{"compound": "cubic diamond (carbon)", "system": "substitutional tin dopant next to interstitial hydrogen (Sn_C–H_i), net spin 1 μB at charge 0 and 0 μB at charge -1", "method": "DD-r2SCAN", "remark": "the pair isn't bound at some charges", "transition level above valence band (0/-1) [eV]": 3.98, "transition level below conduction band (0/-1) [eV]": 1.60}
{"compound": "Zn4SeS3", "space_group": "P-43m, cubic", "system": "zirconium replacing zinc (Zr_Zn), an ordered alloy", "method": "DD-RSH-CAM", "remark": "less sure for a partly filled d or f shell; a charge may not be stable", "transition level above valence band (0/-1) [eV]": 3.67, "transition level below conduction band (0/-1) [eV]": 0.04}
{"compound": "an extra Sn atom in amorphous HfO2", "system": "mean over cells' lowest sites", "method": "DD-PBE0 on r2SCAN geometries", "remark": "not checked against measurements; a learned potential made the glass", "transition level above valence band (+4/+2) [eV]": 2.59, "transition level above valence band (+2/0) [eV]": 4.13}
{"compound": "elemental silicon", "system": "substitutional gold dopant next to interstitial carbon (Au_Si–C_i), net spin 2 μB at charge +1 and 1 μB at charge 0", "method": "HSE06 hybrid DFT", "remark": "the same atoms are lower as another defect; the spin is unsure", "transition level above valence band (+1/0) [eV]": 0.13, "transition level below conduction band (+1/0) [eV]": 1.01}
{"compound": "silicon carbodiimide nitride", "space_group": "Aea2, orthorhombic", "system": "barium replacing silicon (Ba_Si)", "method": "G0W0 from r2SCAN + r2SCAN relaxation energies", "remark": "the host's gap may be too narrow; not converged with the cell's size; not checked against measurements", "transition level above valence band (-1/-2) [eV]": 2.42}
{"compound": "hafnium zirconate", "space_group": "Pc, monoclinic", "system": "carbon replacing oxygen next to gallium replacing hafnium (C_O–Ga_Hf), an ordered alloy, in its lowest form at each charge", "method": "HSE06 hybrid DFT", "remark": "not checked against measurements", "transition level above valence band (+1/-3) [eV]": 3.58, "pressure coefficient of the transition level's height above the valence band (+1/-3) [meV/GPa]": 10, "pressure coefficient of the transition level's depth below the conduction band (+1/-3) [meV/GPa]": 1}
{"compound": "hafnium(IV) silicate", "space_group": "I4_1/amd, tetragonal", "system": "nickel replacing silicon (Ni_Si)", "method": "DD-RSH-CAM", "remark": "less sure for a partly filled d or f shell; this method missed its lab check", "transition level above valence band (+1/0) [eV]": 1.73, "transition level below conduction band (+1/0) [eV]": 7.16, "transition level above valence band (0/-1) [eV]": 2.11, "transition level below conduction band (0/-1) [eV]": 6.78, "transition level above valence band (-1/-2) [eV]": 4.45, "transition level below conduction band (-1/-2) [eV]": 4.45}
{"compound": "bixbyite In2O3", "space_group": "Ia-3", "system": "Zn on In's site next to interstitial F, in its lowest form at each charge", "method": "r2SCAN meta-GGA", "remark": "the pair may not be bound; not checked against measurements", "transition level above valence band (-1/-2) [eV]": 1.02, "pressure coefficient of the transition level's height above the valence band (-1/-2) [meV/GPa]": 4, "pressure coefficient of the transition level's depth below the conduction band (-1/-2) [meV/GPa]": 30}
{"compound": "Mg3CdTe4", "space_group": "P-43m, cubic", "system": "phosphorus replacing magnesium (P_Mg), an ordered alloy", "method": "DD-RSH-CAM", "remark": "spin-orbit coupling matters here, and is left out", "transition level above valence band (+2/+1) [eV]": 0.60, "transition level below conduction band (+2/+1) [eV]": 2.76, "transition level above valence band (+1/0) [eV]": 1.83, "transition level below conduction band (+1/0) [eV]": 1.53, "transition level above valence band (0/-1) [eV]": 2.28, "transition level below conduction band (0/-1) [eV]": 1.08}
{"compound": "zircon (ZrSiO4)", "system": "nitrogen replacing oxygen (N_O)", "method": "r2SCAN with HSE06 band edges", "remark": "an unsure finite-size correction; the carriers may be the host's own; a charge may not be stable; the host's gap may be too narrow; this method missed its lab check", "transition level above valence band (+5/+4) [eV]": 0.40, "transition level below conduction band (+5/+4) [eV]": 6.05}
{"compound": "α-quartz SiO2", "space_group": "P3221", "system": "Mg on Si's site next to interstitial K, in its lowest form at each charge", "method": "HSE06 hybrid DFT", "remark": "not checked against measurements", "transition level above valence band (0/-1) [eV]": 2.18}
{"compound": "cubic lanthanum sesquioxide", "system": "interstitial ruthenium (Ru_i)", "method": "HSE06 hybrid DFT", "remark": "a lower state may be missing; less sure for a partly filled d or f shell; r2SCAN misplaces the host's 4f levels; an unsure finite-size correction; the host's gap may be too narrow; this method missed its lab check", "transition level above valence band (+5/+4) [eV]": 0.77, "transition level below conduction band (+5/+4) [eV]": 4.17}
{"compound": "HfO2", "space_group": "Pca21", "system": "C on O's site, on the O site with 3 Hf neighbours at a mean 2.10 Å, net spin 1 μB at charge +1 and 0 μB at charge 0, in a metastable form at charge +1", "method": "HSE06 hybrid DFT", "transition level above valence band (+1/0) [eV]": 3.04, "transition level below conduction band (+1/0) [eV]": 3.05}
{"compound": "α-Al2O3", "space_group": "R-3c", "system": "Na on Al's site, net spin 1 μB at charge -1 and 0 μB at charge -2", "method": "HISS", "remark": "this method missed its lab check", "transition level above valence band (-1/-2) [eV]": 1.99, "transition level below conduction band (-1/-2) [eV]": 7.46}
{"compound": "4H-carborundum", "system": "nitrogen replacing carbon next to a vacant carbon site (N_C–Va_C), on the hexagonal site of C and the quasi-cubic site of C, net spin 0 μB at charge +1 and 1 μB at charge 0, in a metastable form at charge 0", "method": "DD-r2SCAN", "transition level above valence band (+1/0) [eV]": 2.28, "transition level below conduction band (+1/0) [eV]": 1.22}
{"compound": "P_S in free-standing monolayer 2H-MoS2 under 4% biaxial tensile strain", "method": "r2SCAN+rVV10 with spin–orbit coupling", "remark": "such values missed their lab check", "transition level above valence band (+1/0) [eV]": -0.73, "transition level below conduction band (+1/0) [eV]": 1.60, "transition level relative to the vacuum level (+1/0) [eV]": -6.63, "transition level above valence band (0/-1) [eV]": 0.46, "transition level below conduction band (0/-1) [eV]": 0.42, "transition level relative to the vacuum level (0/-1) [eV]": -5.44}